{"compound": "rhombohedral Pt4 Th3", "space_group": "R-3", "system": "platinum-site iridium (site 3 of 3), 6.25% Ir", "method": "mTASK", "density of states within about 0.4 eV of the Fermi energy [states/eV per atom]": 0.547}
{"compound": "Ca5TaN4F2", "space_group": "Amm2", "method": "r²SCAN", "remark": "doubtful: a missing or small moment may come from starting with too little spin, or none", "density of states within about 0.4 eV of the Fermi energy [states/eV per atom]": 0.197}
{"compound": "In3Al4P4Sb3", "space_group": "R3m", "system": "neutral Sb vacancy (site 2 of 3), 42-atom cell", "method": "LDA", "density of states within about 0.4 eV of the Fermi energy [states/eV per atom]": 0.131}
{"compound": "rhombohedral Sc2 Zn2 Zr3", "space_group": "R3m", "method": "r2SCAN+D3(BJ)-ATM", "remark": "doubtful: the average over energy may be far from the value at the Fermi level itself, and can even change the other way", "density of states within about 0.4 eV of the Fermi energy [states/eV per atom]": 0.648}
{"compound": "cubic Co1 Fe2 Ge1", "space_group": "F-43m", "system": "cobalt-site scandium, 1 in 8", "method": "PBEsol", "density of states within about 0.4 eV of the Fermi energy [states/eV per atom]": 0.631, "spin polarisation near the Fermi level [%]": -10.68, "total spin magnetic moment of the cell [μB]": 39.64, "maximum site-projected spin moment [μB]": 2.670}
{"compound": "SrAu2AgZn2", "space_group": "P-3m1", "system": "neutral Au interstitial, 36-atom cell", "method": "BLYP", "density of states within about 0.4 eV of the Fermi energy [states/eV per atom]": 0.378}
{"compound": "TiMoC", "space_group": "R3m", "method": "r²SCAN", "density of states within about 0.4 eV of the Fermi energy [states/eV per atom]": 0.690}
{"compound": "orthorhombic Ge6 Y5", "space_group": "Cmmm", "system": "germanium-site gallium (9-fold site), 16.7% Ga", "method": "LDA", "density of states within about 0.4 eV of the Fermi energy [states/eV per atom]": 0.527}
{"compound": "tetragonal In1 Mg2 Pd9", "space_group": "P4/mmm", "system": "indium-site aluminum, 1 in 4", "method": "HSE06", "density of states within about 0.4 eV of the Fermi energy [states/eV per atom]": 0.596}
{"compound": "Ca2Ni", "space_group": "P-1", "method": "HSE06", "density of states within about 0.4 eV of the Fermi energy [states/eV per atom]": 0.558}
{"compound": "BaPd2SnSb", "space_group": "P-1", "system": "Sr substituting for Ba, 1 in 6", "method": "vdW-DF3-opt1", "density of states within about 0.4 eV of the Fermi energy [states/eV per atom]": 0.507}
{"compound": "rhombohedral Ba1 Pd1 Zn2", "space_group": "R3m", "system": "zinc-site gallium (site 2 of 2), 1 in 16", "method": "HSE06", "density of states within about 0.4 eV of the Fermi energy [states/eV per atom]": 0.448}
{"compound": "trigonal In3 Pd2", "space_group": "P-3m1", "system": "palladium-site yttrium, 5.56% Y", "method": "HSE06", "density of states within about 0.4 eV of the Fermi energy [states/eV per atom]": 0.269}
{"compound": "C15 TiCo2", "space_group": "Fd-3m", "system": "Cr substituting for Co, 25% Cr", "method": "r²SCAN", "density of states within about 0.4 eV of the Fermi energy [states/eV per atom]": 1.093}
{"compound": "hexagonal Ca1 Ni4 Sn2 Sr1", "space_group": "P-6m2", "system": "neutral vacancy on the calcium sublattice, 32-atom cell", "method": "TASK", "density of states within about 0.4 eV of the Fermi energy [states/eV per atom]": 0.607}
{"compound": "orthorhombic As1 Nb8 P7", "space_group": "Amm2", "system": "phosphorus-site bismuth (site 3 of 5), 1 in 14", "method": "PBEsol", "density of states within about 0.4 eV of the Fermi energy [states/eV per atom]": 0.291}